Cs3Sc3TiS8 (space group R-3m) by r2SCAN+rVV10 → number of electrons in occupied 5p states per Cs atom 6.0, DOS-weighted average of E − E_VBM over occupied Cs 5p states -8.44 eV, number of electrons in occupied 3d states per Sc atom 1.6, number of electrons in occupied 3d states per Ti atom 2.5, number of electrons in occupied 3p states per S atom 4.9, DOS-weighted average of E − E_VBM over occupied S 3p states -2.03 eV
C2H8MnN10 (space group P21) by r2SCAN+rVV10 → number of electrons in occupied 3d states per Mn atom 5.2, DOS-weighted average of E − E_VBM over occupied Mn 3d states -1.98 eV, number of electrons in occupied 2p states per C atom 3.1, DOS-weighted average of E − E_VBM over occupied C 2p states -6.08 eV, number of electrons in occupied 2p states per N atom 3.3, DOS-weighted average of E − E_VBM over occupied N 2p states -5.64 eV